compound  symmetry  case  method  result
Si4CGe3  Amm2  +0.5% uniaxial strain along [010]  GGA-PBEsol  maximum first-shell bond length around carbon 2.118 Å; average transverse strain -0.140 %
Ta2MoVC4  C2/m  +1% biaxial strain in the (001) plane  r²SCAN  maximum first-shell bond length around carbon 2.229 Å; strain along the (001) plane normal -0.593 %
Ti8CN3  #21  -  r²SCAN  maximum first-shell bond length around carbon 2.091 Å
TiTa5C3Si3  #8  -0.75% isotropic strain within the (001) plane  GGA-PBEsol  maximum first-shell bond length around carbon 2.356 Å; strain along the (001) plane normal 0.767 %